DFT results

RuRh (R-3m, no. 166) by DFT-PBE → volume per atom 14 Å³/atom